Task: estimate the HSE result for the Cl_O–Y_Zr pair in monoclinic zirconia (P2₁/c) (charge +1, spin 1/2, on the O site with 3 Zr at a mean 2.09 Å, about C1 symmetry, nucleus: O with 4 Zr at 2.17 to 2.28 Å, 2.82 Å from the atom with the most spin) (remark: this charge is never the stable one).
Answer: net p spin on the atom (in its PAW sphere) 0.019 electrons